Computed values

We ran DFT-PBEsol on monoclinic silver gold gallium fluoride (Ag2AuGaF6) (C2/m, no. 12) (remark: doubtful) and found that its direction-averaged hole mass m_h (harmonic mean) is 2.031 m_e. When monoclinic AuAsO2 (C2/m, no. 12) is calculated with DFT-r2SCAN, the direction-averaged hole mass m_h (harmonic mean) is 0.545 m_e.